monoclinic thallium gallium selenide(111) in C2/c by r²SCAN (remark: perhaps lowered by a distortion) => specific surface energy 0.2 J m⁻²
V4Fe8Ga3Si (vanadium iron gallium silicide) in Pm-3m, (210) surface by r²SCAN => specific surface energy 2.5 J m⁻²
MgB6H5(001) in Imma by r²SCAN => specific surface energy 0.3 J m⁻²
Ca2MnAl3 intermetallic in P6_3/mmc, (10-10) surface by r²SCAN => specific surface energy 1.0 J m⁻²